Calculated properties

Calculations on CdZnSn2Sb4 in I-4 with SevenNet-l3i5 (machine-learned potential) yield a ΔEf of -0.05 eV per atom.